Simulation summary

reduced-density amorphous InGaZnO4 (ρ = 5.53 g cm⁻³), In atom (with a share of the trapped electrons; neighbours O at 2.10, 2.11, 2.48 and 2.49 Å; H at 1.95 Å; nearest metal In at 2.77 Å; 1.43 Å from the defect) at an O vacancy holding one H (charge -1; as H on metal; the missing O was bonded to 2 In and 1 Ga; nearest metals In at 1.4 Å, In at 2.1 Å, Ga at 2.7 Å, Ga at 3.2 Å and Zn at 3.2 Å) by r²SCAN ΔSCF (remark: not checked against measurements; a learned potential made the glass; it may ionize in a larger cell; metals trap two of the electrons, and in HSE06 such forms are almost never as stable as charge +1; without the cell's charged background, about 0.2 eV higher per unit of positive charge) -> In 3d core-level binding energy shift relative to the In average in the defect-free film -0.51 eV
amorphous In-Ga-Zn oxide (In:Ga:Zn = 1:2:1), In atom (neighbours O at 2.08, 2.10, 2.10, 2.16, 2.22 and 2.48 Å; nearest metal In at 3.20 Å), defect-free, quenched sample 4 by r²SCAN ΔSCF (remark: not checked against measurements; a learned potential made the glass) -> In 3d core-level binding energy shift relative to the In average in the defect-free film -0.29 eV
CuAu-I ordered InGaAs2 [P-4m2], vacancy of As next to a vacancy of In, In and Ga in alternate (001) planes (the real alloy is mostly random), charge 0, atom: In with 3 As at 2.57 to 2.60 Å, 3.1 Å from the defect by PBEsol ΔSCF on r²SCAN geometries (remark: such values missed their lab check, which had only other elements; one k-point can split like atoms by about 0.3 eV; less sure, as charge may have moved towards the hole) -> In 3d core-level shift relative to the perfect crystal 0.54 eV
indium gallium oxide (amorphous, 1 In per 1 Ga), In atom (neighbours O at 2.14, 2.16, 2.22, 2.22 and 2.32 Å; H at 1.87 Å; nearest metal In at 3.17 Å; 1.87 Å from the defect) at interstitial H (charge -1; as H on metal; nearest metals In at 1.9 Å, In at 2.3 Å, In at 2.7 Å, In at 3.2 Å and Ga at 3.4 Å) by HSE06 ΔSCF on r²SCAN geometries (remark: not checked against measurements; a learned potential made the glass; usually not the lowest form at this charge; without the cell's charged background, about 0.2 eV higher per unit of positive charge) -> In 3d core-level binding energy shift relative to the In average in the defect-free film -0.06 eV
amorphous phase of In-Ga-Zn-O with 4:1:1 cation stoichiometry, In atom (with a share of the trapped electrons; neighbours O at 2.09, 2.18, 2.23 and 2.49 Å; nearest metal Zn at 3.06 Å; 1.69 Å from the defect) at an O vacancy (charge 0; the missing O was bonded to 3 In and 1 Zn; nearest metals In at 1.7 Å, In at 2.1 Å, Zn at 2.3 Å, In at 2.4 Å and Zn at 3.3 Å) by LAK ΔSCF on r²SCAN geometries (remark: not checked against measurements; a learned potential made the glass; it may ionize in a larger cell) -> In 3d core-level binding energy shift relative to the In average in the defect-free film -0.54 eV
amorphous phase of In-Ga-Zn-O with 2:1:2 cation stoichiometry, In atom (with a share of the trapped electrons; neighbours O at 2.16, 2.18, 2.32 and 2.36 Å; nearest metal In at 2.90 Å; 5.51 Å from the defect) at interstitial H (charge -1; as a hydroxyl; nearest metals In at 2.6 Å, In at 2.6 Å, Zn at 2.7 Å, Zn at 2.8 Å and Zn at 3.0 Å) by LAK ΔSCF on r²SCAN geometries (remark: not checked against measurements; a learned potential made the glass; it may ionize in a larger cell; metals trap two of the electrons, and in HSE06 such forms are almost never as stable as charge +1; includes a lasting rearrangement of the glass; without the cell's charged background, about 0.2 eV higher per unit of positive charge) -> In 3d core-level binding energy shift relative to the In average in the defect-free film -0.37 eV
amorphous In-Ga-Zn oxide (In:Ga:Zn = 2:2:1), In atom (neighbours O at 2.17, 2.19, 2.22, 2.24, 2.24 and 2.25 Å; nearest metal Ga at 2.93 Å; 2.3 Å from the defect) at interstitial H (charge +1; as a hydroxyl; nearest metals In at 2.3 Å, Ga at 2.6 Å, In at 2.6 Å, In at 2.7 Å and Ga at 2.9 Å) by LAK ΔSCF on r²SCAN geometries (remark: not checked against measurements; a learned potential made the glass; without the cell's charged background, about 0.2 eV higher per unit of positive charge) -> In 3d core-level binding energy shift relative to the In average in the defect-free film 0.41 eV
amorphous phase of In-Ga-Zn-O with 4:2:3 cation stoichiometry, In atom (neighbours O at 2.07, 2.11, 2.12 and 2.13 Å; H at 1.89 Å; nearest metal In at 3.25 Å; 1.89 Å from the defect) at an O vacancy holding one H (charge +1; as H on metal; the missing O was bonded to 3 In and 1 Zn; nearest metals In at 2.1 Å, In at 2.3 Å, Zn at 2.4 Å, In at 2.7 Å and Zn at 3.1 Å) by r²SCAN ΔSCF (remark: not checked against measurements; a learned potential made the glass; without the cell's charged background, about 0.2 eV higher per unit of positive charge) -> In 3d core-level binding energy shift relative to the In average in the defect-free film -0.08 eV
amorphous Al2O3 on amorphous InGaZnO4, In atom (bonded to 4 O at 2.07 to 2.25 Å; 2.3 Å from the defect's centre; 5.9 Å into the amorphous InGaZnO4 from the interface) at an O vacancy (charge +2; 6.4 Å into the amorphous InGaZnO4 from the interface) in a stack by r²SCAN ΔSCF on HSE06 geometries (remark: atoms' shifts narrowly missed their lab check; one small model of the interface; includes a wider rearrangement of the stack; atoms move off their sites; the defect has rebonded away from its first site) -> ΔEB(In 3d) relative to the same atom in the defect-free system 0.87 eV
amorphous In2O3, In atom (with a share of the trapped electrons; neighbours O at 2.10, 2.16, 2.25 and 2.43 Å; nearest metal In at 2.86 Å; 1.75 Å from the defect) at an O vacancy (charge 0; the missing O was bonded to 3 In; nearest metals In at 1.8 Å, In at 1.8 Å, In at 2.5 Å, In at 3.4 Å and In at 3.7 Å) by HSE06 ΔSCF on r²SCAN geometries (remark: not checked against measurements; a learned potential made the glass) -> In 3d core-level binding energy shift relative to the In average in the defect-free film 0.07 eV
indium gallium oxide (amorphous, 1 In per 2 Ga), In atom (neighbours O at 2.19, 2.21, 2.23, 2.28 and 2.30 Å; H at 1.87 Å; nearest metal Ga at 3.14 Å; 1.87 Å from the defect) at interstitial H (charge -1; as H on metal; nearest metals In at 1.9 Å, In at 1.9 Å, Ga at 2.7 Å, Ga at 2.8 Å and Ga at 3.3 Å) by LAK ΔSCF on r²SCAN geometries (remark: not checked against measurements; a learned potential made the glass; usually not the lowest form at this charge; without the cell's charged background, about 0.2 eV higher per unit of positive charge) -> In 3d core-level binding energy shift relative to the In average in the defect-free film 0.31 eV
amorphous phase of In-Ga-Zn-O with 3:1:1 cation stoichiometry, In atom (neighbours O at 2.07, 2.10, 2.10, 2.14 and 2.43 Å; nearest metal Ga at 3.38 Å; 2.8 Å from the defect) at interstitial H (charge +1; as a hydroxyl; nearest metals In at 2.5 Å, In at 2.8 Å, In at 2.9 Å, In at 3.1 Å and In at 3.1 Å) by r²SCAN ΔSCF (remark: not checked against measurements; a learned potential made the glass; without the cell's charged background, about 0.2 eV higher per unit of positive charge) -> In 3d core-level binding energy shift relative to the In average in the defect-free film 0.54 eV
amorphous phase of In-Ga-Zn-O with 5:1:6 cation stoichiometry, In atom (neighbours O at 2.12, 2.18, 2.24, 2.26 and 2.30 Å; H at 1.85 Å; nearest metal In at 3.09 Å; 1.85 Å from the defect) at an O vacancy holding one H (charge +1; as H on metal; the missing O was bonded to 3 In; nearest metals In at 2.1 Å, In at 2.3 Å, In at 2.6 Å, In at 2.9 Å and In at 3.3 Å) by r²SCAN ΔSCF (remark: not checked against measurements; a learned potential made the glass; without the cell's charged background, about 0.2 eV higher per unit of positive charge) -> In 3d core-level binding energy shift relative to the In average in the defect-free film 0.14 eV
Al2O3 on As-terminated In0.5Ga0.5As(001), In atom (bonded to 3 As at 2.55 to 2.56 Å; 4.2 Å from the defect's centre; 5.7 Å into the In0.5Ga0.5As from the interface) at O on As's site with added H (charge +2; 3.0 Å into the In0.5Ga0.5As from the interface) in a stack by r²SCAN ΔSCF on HSE06 geometries (remark: atoms' shifts narrowly missed their lab check; one small model of the interface; the alloy is an ordered stand-in) -> ΔEB(In 3d) relative to the same atom in the defect-free system 0.79 eV
amorphous phase of In-Ga-Zn-O with 2:1:1 cation stoichiometry, In atom (with a share of the trapped electrons; neighbours O at 2.12, 2.25, 2.26 and 2.30 Å; nearest metal Zn at 2.90 Å; 2.6 Å from the defect) at interstitial H (charge -1; as a hydroxyl; nearest metals In at 2.6 Å, Zn at 2.6 Å, In at 2.6 Å, In at 2.6 Å and Zn at 2.7 Å) by r²SCAN ΔSCF (remark: not checked against measurements; a learned potential made the glass; it may ionize in a larger cell; metals trap two of the electrons, and in HSE06 such forms are almost never as stable as charge +1; without the cell's charged background, about 0.2 eV higher per unit of positive charge) -> In 3d core-level binding energy shift relative to the In average in the defect-free film -0.73 eV
ZB indium phosphide, P vacancy (V(P)), charge -1, atom: In with 4 P at 2.55 to 2.58 Å, 5.0 Å from the defect by HSE06 ΔSCF on r²SCAN geometries (remark: such values missed their lab check, which had only other elements; one k-point can split like atoms by about 0.3 eV) -> In 3d core-level shift relative to the perfect crystal -0.31 eV